SOGGA predicts that Zr2PdSi2 (space group P4/mbm, #127) (remark: doubtful: the average over energy may be far from the value at the Fermi level itself, and can even change the other way) has an electronic DOS in a window of about ±0.2 eV centered on the Fermi energy of 0.400 states/eV per atom.
PBEsol predicts that Fe6CoSi (space group P4/mmm) (+0.5% biaxial strain in the (110) plane) has an electronic DOS in a window of about ±0.2 eV centered on the Fermi energy of 0.738 states/eV per atom, a spin polarization ratio near the Fermi energy of -11.41 %, a largest atomic spin magnetic moment of 2.387 Bohr magnetons, a ΔE vs. the undeformed cell of 0.422 meV/atom and a mean in-plane normal stress in the tension-positive convention of 1.131 GPa.
SOGGA11 predicts that MoWSb3 (space group Cm, #8) (P = 1 GPa) has an electronic DOS in a window of about ±0.2 eV centered on the Fermi energy of 0.437 states/eV per atom.
r2SCAN predicts that ZrTi5AlP2 (space group Amm2, #38) (lattice parameters set to ZrTi5AlAs2 values) has an electronic DOS in a window of about ±0.2 eV centered on the Fermi energy of 0.451 states/eV per atom.
GW (G₀W₀@PBEsol) gives hcp aluminum an electronic DOS in a window of about ±0.2 eV centered on the Fermi energy of 0.410 states/eV per atom and a mean magnitude of the group velocity on the Fermi surface of 14.74 10⁵ m/s.
r2SCAN gives RbKIn2P2O (space group I4mm) an electronic DOS in a window of about ±0.2 eV centered on the Fermi energy of 0.364 states/eV per atom.
PBEsol gives V2Cu (space group Fmmm, #69) (+0.8% (001) biaxial strain) an electronic DOS in a window of about ±0.2 eV centered on the Fermi energy of 0.827 states/eV per atom, a mean magnitude of the group velocity on the Fermi surface of 3.309 10⁵ m/s, a ΔE vs. the undeformed cell of 1.368 meV/atom and a mean in-plane normal stress in the tension-positive convention of 2.105 GPa.
PBEsol+SOC predicts that Rb2CuNiCl6 (space group P-3m1, #164) (remark: doubtful: the average over energy may be far from the value at the Fermi level itself, and can even change the other way) has an electronic DOS in a window of about ±0.2 eV centered on the Fermi energy of 0.546 states/eV per atom.
PBEsol predicts that MnIr3Al2 (space group P-3m1, #164) (P = 15 GPa) has an electronic DOS in a window of about ±0.2 eV centered on the Fermi energy of 0.331 states/eV per atom, a spin polarization ratio near the Fermi energy of 96.11 %, a largest atomic spin magnetic moment of 3.296 Bohr magnetons, a MCA energy (positive for easy-axis anisotropy) of 0.204 meV/atom, a magnetocrystalline anisotropy energy density (positive for an easy axis) of 2.573 MJ/m³ and an orbital part of the moment on the most strongly magnetic element of 0.078 Bohr magnetons.
TM gives AgZnBi (space group C2/m, #12) an electronic DOS in a window of about ±0.2 eV centered on the Fermi energy of 0.267 states/eV per atom.
HSE06 predicts that α-NbPd3 has an electronic DOS in a window of about ±0.2 eV centered on the Fermi energy of 0.332 states/eV per atom and a mean magnitude of the group velocity on the Fermi surface of 6.081 10⁵ m/s.
AM05 predicts that AuAlTi2O6 (space group P4/mmm) (remark: doubtful: the average over energy may be far from the value at the Fermi level itself, and can even change the other way) has an electronic DOS in a window of about ±0.2 eV centered on the Fermi energy of 0.224 states/eV per atom.